DFT results

r²SCAN run on Y2ScRhGa3Sn2 in Amm2 finished: shortest Sc–Rh bond length = 2.63 Å, shortest Rh–Ga bond length = 2.65 Å, shortest Ga–Sn bond length = 2.85 Å, shortest Y–Rh bond length = 2.86 Å
r²SCAN run on LaY4Al5 in P4/mmm finished: shortest Y–Al bond length = 3.10 Å, shortest La–Al bond length = 3.30 Å
r²SCAN run on Zr3PdS in Cmcm finished: shortest Zr–S bond length = 2.50 Å, shortest Zr–Pd bond length = 2.75 Å
r²SCAN+rVV10 run on K3GaCl6 in Cmc2_1 finished: shortest Ga–Cl bond length = 2.17 Å, shortest K–Cl bond length = 2.95 Å
r²SCAN run on Mg6HgCd2 in P-62m finished: shortest Mg–Hg bond length = 2.87 Å, shortest Mg–Cd bond length = 2.94 Å
r²SCAN run on Ti2Pt2AlSb in I-42d finished: shortest Ti–Pt bond length = 2.55 Å, shortest Pt–Al bond length = 2.59 Å, shortest Pt–Sb bond length = 2.69 Å
r²SCAN run on Ti5VFe4 in P4/mmm finished: shortest Ti–Fe bond length = 2.55 Å, shortest Ti–V bond length = 2.70 Å
r²SCAN run on Mg6CuIn2 in P-62m finished: shortest Mg–Cu bond length = 2.65 Å, shortest Mg–In bond length = 3.03 Å
r²SCAN run on Mg5In2Sn in Immm finished: shortest Mg–In bond length = 3.16 Å, distance between nearest magnesium atoms = 3.16 Å, shortest Mg–Sn bond length = 3.16 Å
r²SCAN run on SrYAu2Ga2 in P-3m1 finished: shortest Au–Ga bond length = 2.64 Å, shortest Y–Au bond length = 3.06 Å, shortest Sr–Ga bond length = 3.45 Å
r²SCAN run on Sc4IrCu3 in P4/mmm finished: shortest Sc–Cu bond length = 2.79 Å, shortest Sc–Ir bond length = 2.79 Å
r²SCAN run on L21 ScPt2In finished: shortest Pt–In bond length = 2.84 Å, shortest Sc–Pt bond length = 2.84 Å